Calculated properties

scalar-relativistic PBE0 run on pair of neutral Ni and Ru atoms in vacuum, collision: head-on, energy: CM frame, electronic state: lowest found (remark: not checked against measurements) finished: distance of closest approach (at 1000 eV) = 0.603 Å, distance of closest approach (at 3000 eV) = 0.4292 Å
B3LYP-D4/C-PCM with no outer waters run on aqueous [Ag(CN)3]²⁻, trigonal planar, singlet, ligand bound by 3 C; ligand, in any protonation state: cyanide finished: shortest bond length from Ag to the ligand's C = 2.177 Å, longest bond length from Ag to the ligand's C = 2.182 Å
r²SCAN+rVV10 run on zinc blende AlN with Zn on 6.25% of the cation sites and Mo on 2.08% of the cation sites, stress-free, one quasi-random Al44Zn3MoN48 cell finished: volume per cation site = 21.10 Å³
RPBE-D3//r²SCAN+rVV10 run on NbCl5 adsorbed on silicon (100)-(2×1) terminated with one Cl per dimer atom, molecular adsorption, coverage 0.85 nm⁻² (remark: not checked against measurements) finished: adsorption energy (negative if bound) = -0.29 eV
one-shot HSE06 on r²SCAN+rVV10 orbitals and geometries run on a free-standing (0001) film of 6 cation layers cut from wurtzite (P63mc) GaN, 2×2 cell, with 3 × (OH⁻ added on the positive face and H⁺ added on the negative face) per 35 Å² cell (remark: not checked against measurements; sensitive to the arrangement of H; the k-mesh can miss a band edge) finished: electron affinity (from the bulk band edge, polarization's positive face) = 4.37 eV, electron affinity (from the bulk band edge, polarization's negative face) = 1.66 eV
r²SCAN+rVV10 + harmonic transition-state theory on rescaled r²SCAN geometries and vibrations run on Pt in Fm-3m, F hopping between interstitial positions, HF and H2 partial pressures of 1 bar each, dilute-solution approximation, compound formation neglected (remark: not checked against measurements; run without spin, though r2SCAN would give the crystal moments) finished: log10 of the permeability in atoms/(m s) (100 °C) = -60.4, log10 of the permeability in atoms/(m s) (400 °C) = -25.3, log10 of the permeability in atoms/(m s) (800 °C) = -9.0
rev-vdW-DF2//r²SCAN+rVV10 run on initially bare monoclinic HfO2 (-111) surface after exchanging 3.1 O nm⁻² for 2 Br apiece, reaction O(surface) + Br2(g) → 2 Br(surface) + 1/2 O2(g), A = 1.31 nm² per surface cell (remark: not checked against measurements) finished: mean reaction energy (from zero up to this coverage) = 0.02 eV
r²SCAN+rVV10 run on lone ruthenium atom on a free-standing one-layer 1H-WSe2 membrane with a small pore of two neighbouring missing Se columns, at the saddle point for penetration through the sheet finished: deformation energy of the sheet = 2.86 eV